Simulation summary

rock-salt ScS in Fm-3m, Nb substituting for Sc, 1 in 16; DFT (r2SCAN) (remark: doubtful); substitution energy E_sub 2.88 eV
ZnCu2SiSe2Te2 in No. 5, substitutional antimony on the silicon site, 1 out of 4; DFT (PBEsol); substitution energy E_sub 1.03 eV